First-principles data

We ran r²SCAN+rVV10 on single-layer h-BN/Nb(100) and found that its unrelaxed W$_{sep}$ is 1.073 J/m2, its vertical separation d$_{z}$ at the interface is 2.433 Å, its work function Φ of the contact is 3.688 eV and its vacuum level shift on adding the 2D layer is -0.718 eV.